Calculations on As_{N} in aluminum nitride (charge +3, spin 1/2, about C1 symmetry, nucleus: Al with 3 N at 1.83 to 1.84 Å and 1 As at 2.53 Å, 2.53 Å from the atom with the most spin) with HSE06 (remark: the isotropic part lacks core polarization) yield a principal ²⁷Al hyperfine value (smallest in size) of 11.0 MHz, a principal ²⁷Al hyperfine value (middle in size) of -11.8 MHz and a principal ²⁷Al hyperfine value (largest in size) of -12.4 MHz.
With HSE06, we obtain for the Ge_{Al}–H_{i} center in alpha-aluminum oxide [R-3c] (charge -1, spin 1/2, about C3 symmetry, nucleus: Al with 6 O at 1.80 to 1.99 Å, 3.83 Å from the atom with the most spin, mean of 3 alike) (remark: the isotropic part lacks core polarization) a principal ²⁷Al hyperfine value (smallest in size) of 3.07 MHz, a principal ²⁷Al hyperfine value (middle in size) of 3.58 MHz and a principal ²⁷Al hyperfine value (largest in size) of 4.99 MHz.
Calculations on the Al_{Si}–Cu_{i} center in α-quartz silicon dioxide (charge +1, spin 1/2, about C1 symmetry, nucleus: Al with 4 O at 1.67 to 1.81 Å, part of the defect, 2.73 Å from the atom with the most spin) with HSE06 (remark: the isotropic part lacks core polarization) yield a principal ²⁷Al hyperfine value (smallest in size) of -2.92 MHz, a principal ²⁷Al hyperfine value (middle in size) of -4.95 MHz and a principal ²⁷Al hyperfine value (largest in size) of -5.64 MHz.